First-principles data

transition-state theory on rev-vdW-DF2//r²SCAN+rVV10 run on adsorbate-free (111) surface of CoSi2 whose outermost trilayer is Si-Co-Si, reaction HfCl4 → HfCl3* + Cl*, 1.10 nm² cell, gas at 10 Pa (remark: this method missed its lab check on sticking probabilities; a higher saddle may lie on the way; an unconfirmed saddle; with estimated vibrations) finished: E_a(from adsorbed state, 250 °C) in the Arrhenius rate law = 0.04 eV, log10 k_fwd (k_fwd in s⁻¹, adsorbed reactant) at 250 °C = 12.8, log10 of the back-reaction rate constant in s⁻¹ at 250 °C = 11.0, log10 of the gross forward rate per site in s⁻¹ at 250 °C, not corrected for the reverse reaction = 4.1
HSE06 on r²SCAN geometries run on amorphous In-Ga-Zn oxide (In:Ga:Zn = 2:1:2), O atom (bonded to 2 In, 1 Ga and 1 Zn; 2.96 Å from the defect) at interstitial H (charge -1; as a hydroxyl; nearest metals Ga at 2.3 Å, In at 2.4 Å, Zn at 2.7 Å, In at 2.7 Å and Zn at 2.8 Å) (remark: such values missed their lab check; a learned potential made the glass; it may ionize in a larger cell; metals trap two of the electrons, and in HSE06 such forms are almost never as stable as charge +1) finished: nuclear quadrupole coupling constant C_Q of ¹⁷O = -1.73 MHz
ωB97M-V//r²SCAN+rVV10 run on otherwise adsorbate-free AlN(11-20) surface, reaction NH3(g) + H* → NH2* + H2(g) (exchange with a surface group; the molecule's H atom bonds to the surface group's H atom, and the rest of the molecule stays on the surface) at a surface Al atom, 1.07 nm² cell (remark: not checked against measurements; a higher saddle may lie on the way; the barrier may be largely the molecule's release from another site) finished: surface reaction barrier from the adsorbed reactant, E_act = 1.89 eV, apparent activation energy (TS relative to the separated reactants) = -0.23 eV, reverse barrier from the adsorbed products = 0.74 eV
rev-vdW-DF2 run on scission of surface-bound CHC(O)CHC into surface-bound CCHCO and CH on Mo(110) (remark: this method missed its lab check) finished: activation barrier relative to the adsorbed reactant = 0.64 eV
LDA run on P42/nmc tetragonal Hf0.5Zr0.5O2, Sc on 12.5% of cation sites, compensating O vacancies on 3.12% of O sites, stress-free, one quasi-random Hf14Zr14Sc4O62 cell (remark: not checked against measurements) finished: short lattice constant of the pseudocubic cell = 5.010 Å, middle pseudocubic lattice parameter = 5.013 Å, maximum pseudocubic lattice parameter = 5.059 Å
PBE0-D3(BJ)/SMD//B3LYP-D4 run on Si-Sn bond breaking by HF2⁻(aq) in SiGeSn modeled as a SiF3-SnH3 cluster, 3 further explicit waters, etchant at 1 mol/L, associative path (remark: this method missed its lab check) finished: Gibbs free energy of association of the separated reactants into the reactant complex at 25 °C = 28.1 kJ/mol, ΔG of the first intermediate (adduct) vs. separated reactants at 25 °C = -6.9 kJ/mol, ΔG_TS2 (Si-F bond forming + H transfer, T = 25 °C, relative to the free reactants) = 11.6 kJ/mol, ΔG of the second intermediate vs. separated reactants (adduct, 25 °C) = -8.5 kJ/mol, G_rel of the 3rd TS (Si-Sn bond-breaking step, T = 25 °C, zero at isolated reactants) = -4.3 kJ/mol, free energy of the third intermediate, with the bond cleaved and a new group attached to the centre, with respect to the isolated reactants at 25 °C = -21.2 kJ/mol
DD-PBE0 run on N on O's site in amorphous InGaZnO4 (cooled at 3 K/ps) (remark: a learned potential made the glass; not checked against measurements, and a related check on crystals missed) finished: intersite standard deviation of the energy change on filling the oxygen vacancy (per ½N2 consumed, vacant site charge 0, filled site charge -1, ε_F at the CBM) = 0.51 eV, intersite standard deviation of the energy change on filling the oxygen vacancy (per ½N2 consumed, vacant site charge +2, filled site charge -1, ε_F at the CBM) = 1.10 eV
ωB97X-D3(BJ) run on gaseous MoCp2⁺, quartet, cation of: bis(cyclopentadienyl)molybdenum finished: net Hirshfeld charge on the Mo atom = 0.61 e, net charge on each Cp ligand from Hirshfeld population analysis = 0.20 e, integrated spin density on the Mo atom (Hirshfeld partitioning) = 2.60, Hirshfeld spin population on each cyclopentadienyl ligand = 0.20
HSE06+D3(BJ)//r²SCAN+rVV10 run on Ir2 cluster on H-terminated Si(111) (one H per top Si atom), lowest form found, including any reaction with the surface (remark: the same calculation in r2SCAN+rVV10 missed its lab check; it reacts with the surface, and a lower structure may well be missing) finished: cluster binding energy per atom vs. separated adatoms on the surface (positive = bound) = 0.76 eV, energy released per atom on forming the adsorbed cluster from free gas-phase atoms (positive if exothermic) = 5.58 eV
transition-state theory with Eckart tunneling on PBE0-D3(BJ)//ωB97X-D3(BJ) run on protolysis reaction MoCl5(g) + (CH3)3CNH2(g) → Mo((CH3)3CNH)Cl4(g) + HCl(g) (remark: the same calculation in ωB97M-V missed its lab check on rates) finished: log₁₀[k_∞(100 °C)/(cm³ molec⁻¹ s⁻¹)] = -17.0, log₁₀[k_∞(200 °C)/(cm³ molec⁻¹ s⁻¹)] = -16.7, log₁₀[k_∞(300 °C)/(cm³ molec⁻¹ s⁻¹)] = -16.5, log₁₀[k_∞(400 °C)/(cm³ molec⁻¹ s⁻¹)] = -16.3
B2GP-PLYP-D3(BJ)//ωB97X-D3(BJ) run on MnF4 → MnF3 + F (gas phase) (remark: not checked against measurements) finished: BDE at 0 K = 2.29 eV
transition-state theory on r²SCAN+rVV10 run on amorphous Al2O3 film surface with an areal OH density of 7.2/nm², reaction O-H* + Ru(PhEt)(Et-chd) → O-Ru(PhEt)(Et-chd·H)* (Ru(PhEt)(Et-chd) = (1-ethyl-1,4-cyclohexadiene)(ethylbenzene)ruthenium), 1.11 nm² cell, gas at 10 Pa (remark: this method missed its lab check on sticking probabilities; a lower path may exist; crowded by its periodic images; one patch of a glass that a learned potential made; the product can fall back, so it assumes a further step that takes 1 s; the slab has a lower form) finished: log10 of the net rate per site in s⁻¹ at 150 °C, for this reaction in the absence of competing ones = -13.4, log10 of the net rate per site in s⁻¹ at 250 °C, for this reaction in the absence of competing ones = -13.9, log10 of the net rate per site in s⁻¹ at 350 °C, for this reaction in the absence of competing ones = -14.3, log10 of the net rate per site in s⁻¹ at 450 °C, for this reaction in the absence of competing ones = -14.6
RPBE//rev-vdW-DF2 run on loss of one H atom from adsorbed CH3CC to the surface, forming CH2CC* and H*, on Si-terminated NiSi2(111) finished: activation barrier relative to the adsorbed reactant = 1.39 eV
rev-vdW-DF2 run on bilayer of α-In2Se3 (fourfold side up) on α-In2Se3 (fourfold side down) in AbBcA AcBbA stacking, sites lettered from the bottom, anions in capitals (remark: not checked against measurements; a layer's own planes slip at some shifts, so it may keep its form only by symmetry; sensitive to the choice of valence shells) finished: energy difference relative to the AbBcA BaCcB stacking configuration = 109.61 meV per unit cell, interlayer gap Δz between the interfacial atomic planes = 3.782 Å
ωB97M-V//ωB97X-D3(BJ) run on AlFI → AlI + F (gas phase) (remark: not checked against measurements) finished: BDE at 0 K = 4.53 eV
LDA run on antipolar orthorhombic (Pbca) HfO2 with Si on 12.5% of the cation sites, with the dopants filling adjacent cation planes in turn, normal to the polar phase's c axis, stress-free, Hf28Si4O64 cell (remark: not checked against measurements) finished: short lattice constant of the pseudocubic cell = 4.945 Å, middle pseudocubic lattice parameter = 4.961 Å, maximum pseudocubic lattice parameter = 5.147 Å
r²SCAN+rVV10 with HSE06 band edges run on 1T-HfS2, sodium at an interstitial site (Na(i)) (remark: a lower state may be missing) finished: q_max (stable charge states) = 1 e, lowest stable defect charge state = 0.00 e
r2SCAN run on In-Ga-Zn oxide (amorphous, 1:3:6 metal atomic ratio), Zn atom (bonded to 5 O; 3.60 Å from the defect) at an O vacancy holding two H (charge 0; as two H on metals; the missing O was bonded to 1 In, 1 Ga and 2 Zn; nearest metals Ga at 1.8 Å, Zn at 1.8 Å, Zn at 2.5 Å, In at 2.9 Å and Zn at 3.5 Å) (remark: not checked against measurements; a learned potential made the glass; includes a lasting rearrangement of the glass; with the core hole its sign may differ) finished: Zn 1s BE shift (initial state only) vs. mean Zn BE of the defect-free film = -0.68 eV, Zn 1s BE shift (initial state only, same atom, defective minus pristine) = -0.60 eV
HSE06 on r²SCAN geometries run on amorphous In-Ga-Zn oxide (In:Ga:Zn = 2:1:1), O atom (bonded to 3 In and 1 Ga at 1.92 to 2.28 Å), defect-free, quenched sample 2 (remark: such values missed their lab check; a learned potential made the glass) finished: nuclear quadrupole coupling constant C_Q of ¹⁷O = -1.72 MHz
LAK ΔSCF on r²SCAN geometries run on amorphous In-Ga-Zn oxide (In:Ga:Zn = 5:1:3), In atom (with a share of the trapped electrons; neighbours O at 2.15, 2.15, 2.22 and 2.28 Å; nearest metal Ga at 2.67 Å; 2.69 Å from the defect) at interstitial H (charge -1; as a hydroxyl; nearest metals Ga at 2.4 Å, In at 2.4 Å, In at 2.7 Å, Ga at 2.9 Å and In at 2.9 Å) (remark: not checked against measurements; a learned potential made the glass; the structure isn't a minimum in HSE06; metals trap two of the electrons, and in HSE06 such forms are almost never as stable as charge +1; includes a lasting rearrangement of the glass; without the cell's charged background, about 0.2 eV higher per unit of positive charge) finished: In 3d core-level binding energy shift relative to the In average in the defect-free film = 0.07 eV
r²SCAN+rVV10 on rescaled rev-vdW-DF2 geometries run on subsurface interstitial H under the stepped Ir(211) surface, the most weakly bound atom of an adsorbed layer of 9.6 H atoms/nm² (7 per cell), with the others left on the surface, most stable site 2.15 to 4.3 Å deep (remark: the same calculation in rev-vdW-DF2 missed its lab check on pure metals) finished: energy referenced to hydrogen adsorbed on the surface = 1.57 eV
harmonic transition-state theory on optB88-vdW//rev-vdW-DF2 run on loss of one H atom from adsorbed CH2CNCH2 to the Ni/Si-terminated NiSi(111) surface, leaving CH2NCCH* and H* (remark: the same calculation in rev-vdW-DF2 missed its lab check on barriers; the surface itself rearranges) finished: log10 of the rate constant of the forward reaction in s⁻¹ at 200 °C = 3.6, log10 of the rate constant of the forward reaction in s⁻¹ at 300 °C = 5.3, log10 of the rate constant of the forward reaction in s⁻¹ at 400 °C = 6.5
HISS run on GaN, hydrogen–lithium defect pair (H(i)–Li(Ga)), net spin 2 μB at charge +1 and 1 μB at charge 0 (remark: such barriers missed their lab check, and real ones can be far lower) finished: Marcus barrier height for electron trapping at the defect with charge +1 = 2.44 eV, classical hole capture barrier at charge 0 from the configuration coordinate diagram = 0.03 eV, non-radiative hole-capture barrier by Marcus theory, starting from charge state 0 = 0.04 eV
r²SCAN ΔSCF on r²SCAN+rVV10 geometries run on pristine cobalt (0001) substrate, F atom (bonded to Mo, and to Co of the surface; one of 3 alike) of intact adsorbed MoF6, coverage 1.19 per nm² (remark: not checked against measurements; at best metastable, as a reacted form is lower) finished: F 1s core-electron binding energy shift (ΔCEBE) relative to F bound to Mo in an isolated MoF6 molecule once the adsorbate-free substrate's work function is added = -4.17 eV, initial-state contribution to the F 1s core-level shift relative to F bonded to Mo in gas-phase MoF6, with the work function of the adsorbate-free surface added = -1.34 eV, final-state relaxation contribution to the F 1s chemical shift from fluorine bonded to molybdenum in the free MoF6 molecule, vacuum-referenced by adding the adsorbate-free surface's work function = -2.83 eV
a mean-field microkinetic model on rev-vdW-DF2 (worse than guessing on published processes) run on RhSi thermal ALD with sequential [RhCl(CO)2]2 and SiH3Cl pulses on Si-terminated RhSi(011) (MnP-type cell with b < a < c), doses: 10 Pa for 2 s then 100 Pa for 10 s, with 5 s purges (remark: this model missed its lab check; growth from the precursor alone may be false; the model has no sink for the precursor's carbon, so any that stays limits growth; some by-products' volatility is assumed; saturation is unsure, as dense layers rebuild the surface; self-limited growth; the amount may depend on the film's assumed reach) finished: net Rh gain per ALD cycle at a substrate temperature of 300 °C = 27 atoms/nm², net Si gain per ALD cycle at a substrate temperature of 300 °C = 36 atoms/nm²
rev-vdW-DF2 on r²SCAN+rVV10 geometries run on single Mo atom on freestanding 1T-TiS2 monolayer with one S vacancy in the top S layer (remark: the same calculation in r2SCAN+rVV10 missed its lab check) finished: binding energy at the global-minimum site with respect to the free atom, positive if bound = 4.95 eV, ΔE_TS for atom permeation, referenced to the gas-phase atom = -3.40 eV, most favorable site energy, adatom on the perfect sheet as reference = 0.06 eV, E_TS for penetration vs. adatom on the pristine sheet = 1.60 eV
r²SCAN+rVV10 run on P21/c Hf0.5Zr0.5O2 with 6.25% of the cations replaced by Si, clamped to the polar phase's (111) plane at -1% biaxial strain, in its own lowest orientation, one quasi-random Hf15Zr15Si2O64 cell (remark: the monoclinic phase is strongly distorted) finished: cell volume per cation = 34.65 Å3, average in-plane normal stress, (σ_1 + σ_2)/2, tension positive = 1.6 GPa
rev-vdW-DF2 run on an adlayer of NO on Si/Ti-terminated C54-TiSi2(131) (axes a < b < c), 1.11 nm² cell (remark: not checked against measurements; at best metastable in rev-vdW-DF2) finished: adsorption energy per adsorbate averaged over the adlayer, 9.0 per square nanometre, negative if bound = -2.46 eV
RPBE on rescaled r²SCAN geometries run on Ta (Im-3m), free-standing 0.48 nm thick (111) film, 5 atomic layers, 300 K, current along [1-21] (remark: not checked against measurements; functionals differ widely on its moments) finished: G_ball/W (ΔE_F = -0.2 eV) = 4.67 G₀/nm, G_ball/W (ΔE_F = -0.1 eV) = 4.13 G₀/nm, G_ball/W (ΔE_F = +0.1 eV) = 5.01 G₀/nm, G_ball/W (ΔE_F = +0.2 eV) = 4.86 G₀/nm
ωB97M-V//ωB97X-D3(BJ) run on Cl⁻ formation from gas-phase SnHCl⁻ by neutral loss of SnH (remark: not checked against measurements) finished: ΔE_diss(0 K) = 1.66 eV
HISS run on Si(001)/SiO2 interface, model 3, Si dangling bond (backed by three Si, a centre of the Pb family) with added H near the interface, 0.9 Å into the Si from interface 1 (remark: one site in one model; a lower structure may be missing; the same calculation in HSE06 missed its lab check) finished: energy of passivation with H2 molecules as the source or sink of atoms (E_F midway between the Si VBM and CBM, negative if exothermic) = -1.24 eV
B2GP-PLYP-D3(BJ)//ωB97X-D3(BJ) run on gas-phase dissociative electron attachment e⁻ + SnCl4(NCMe) → SnCl4⁻ + MeCN, NCMe: acetonitrile (remark: not checked against measurements) finished: thermochemical threshold at 0 K = -2.14 eV